NbPd7 (I4/mmm, #139), (100) surface plane, t_film = 9.8 Å | HSE (remark: doubtful: it includes the strain energy of another functional's geometry) | specific surface energy: 1.80 J m⁻²
FeNi3P2 (C2/c, #15), (110) surface plane, t_film = 13.5 Å | HSE12s (remark: doubtful: it includes the strain energy of another functional's geometry) | specific surface energy: 1.15 J m⁻²
AuAlS2 (P2/c, #13), (110) surface plane, t_film = 9.4 Å | PET-OMAD-S (machine-learned potential) | specific surface energy: 0.68 J m⁻²
Pb3Sn2SSe4 (I4/mmm, #139), (100) surface plane, t_film = 6.4 Å | optPBE-vdW (remark: doubtful: it includes the strain energy of another functional's geometry) | specific surface energy: 0.60 J m⁻²
Ba3IrC3N3 (P63/m, #176), (0001) surface plane, t_film = 8.6 Å | DFT-LDA (remark: doubtful: it includes the strain energy of another functional's geometry) | specific surface energy: 0.76 J m⁻²
Sr2P (Fd-3m, #227), (001) surface plane, t_film = 9.3 Å | SevenNet-l3i5 (machine-learned potential) | specific surface energy: 0.36 J m⁻²
alpha-PbO2-type SnO2 (Pbcn, #60), (110) surface plane, t_film = 11.0 Å | vdW-DF-cx (remark: doubtful: it includes the strain energy of another functional's geometry) | specific surface energy: 1.60 J m⁻²
PbSn4S5 (I4, #79), (100) surface plane, t_film = 9.1 Å | r2SCAN+SOC (remark: doubtful: it includes the strain energy of another functional's geometry) | specific surface energy: 0.11 J m⁻²
CaAu2AgAl2 (P-3m1, #164), (11-20) surface plane, t_film = 4.4 Å | r²SCAN | specific surface energy: 1.05 J m⁻²
PdAu4Ag4 (I4/mmm, #139), (001) surface plane, t_film = 8.0 Å | r2SCAN+D3(BJ) | specific surface energy: 1.53 J m⁻²
TiPd8 (I4/mmm, #139), (001) surface plane, t_film = 5.8 Å | GGA-PBEsol | specific surface energy: 2.03 J m⁻²
Fe2Pd3Au (P4/mmm), (110) surface, 5.8 Å film | GGA-PBEsol | specific surface energy: 1.90 J m⁻²
NbTe4 (P4/mcc, #124), (100) surface plane, t_film = 19.5 Å | r2SCAN+SOC | specific surface energy: 0.13 J m⁻²
Hf2TiNbN4 (R3m), (11-20) surface, 6.2 Å film | GGA-PBEsol | specific surface energy: 2.80 J m⁻²
Fe6SiGe2 (P-62m, #189), (10-10) surface plane, t_film = 5.6 Å | r²SCAN | specific surface energy: 1.70 J m⁻²
Rb3As2 (C2/c, #15), (110) surface plane, t_film = 6.3 Å | HISS (remark: doubtful: it includes the strain energy of another functional's geometry) | specific surface energy: 0.09 J m⁻²
Fe4PdNi7 (P-1, #2), (001) surface plane, t_film = 18.4 Å | GGA-PBEsol | specific surface energy: 2.50 J m⁻²
KTlAu2Te2 (P-3m1, #164), (11-20) surface plane, t_film = 11.6 Å | GGA-PBEsol | specific surface energy: 0.31 J m⁻²
Cr3N (P6322, #182), (11-20) surface plane, t_film = 11.5 Å | PET-OMat-S (machine-learned potential) | specific surface energy: 2.68 J m⁻²
MgMnAu2 (P4/mmm, #123), (110) surface plane, t_film = 4.5 Å | BLYP (remark: doubtful: it includes the strain energy of another functional's geometry) | specific surface energy: 0.77 J m⁻²
Ta4InSe4S4 (F-43m, #216), (001) surface plane, t_film = 10.4 Å | GGA-PBEsol | specific surface energy: 0.35 J m⁻²
NbNi2 (Cmcm, #63), (100) surface plane, t_film = 7.8 Å | HSE (remark: doubtful: it includes the strain energy of another functional's geometry) | specific surface energy: 2.64 J m⁻²
CuGeSiP3 (Cm, #8), (010) surface plane, t_film = 7.5 Å | BEEF-vdW (remark: doubtful: it includes the strain energy of another functional's geometry) | specific surface energy: 0.79 J m⁻²
ordered Ta0.75Nb0.25P (Imm2, #44), (100) surface plane, t_film = 8.2 Å | PET-OMat-S (machine-learned potential) | specific surface energy: 2.35 J m⁻²
Y2AuP2O (C2/m, #12), (110) surface plane, t_film = 7.7 Å | r²SCAN | specific surface energy: 1.21 J m⁻²
Ta2Al3 (Fdd2, #43), (100) surface plane, t_film = 4.6 Å | PET-OMAD-S (machine-learned potential) | specific surface energy: 1.92 J m⁻²
Hf3ZrCN2 (R3m, #160), (11-20) surface plane, t_film = 4.8 Å | GGA-PBEsol | specific surface energy: 2.76 J m⁻²
Y6C2N (C2/m, #12), (010) surface plane, t_film = 5.3 Å | r2SCAN+SOC (remark: doubtful: it includes the strain energy of another functional's geometry) | specific surface energy: 1.48 J m⁻²
MgHg2SSe2 (Cmc21, #36), (010) surface plane, t_film = 3.6 Å | PET-OMat-S (machine-learned potential) | specific surface energy: 0.19 J m⁻²
Li4SeO5 (C2/c, #15), (001) surface plane, t_film = 7.8 Å | SevenNet-l3i5 (machine-learned potential) | specific surface energy: 0.58 J m⁻²
RbCaSb (P4/nmm, #129), (100) surface plane, t_film = 13.3 Å | PET-OMAD-S (machine-learned potential) | specific surface energy: 0.43 J m⁻²
Zr2FeSi2 (P4/mbm), (100) surface, 9.2 Å film | HSE (remark: doubtful: it includes the strain energy of another functional's geometry) | specific surface energy: 2.24 J m⁻²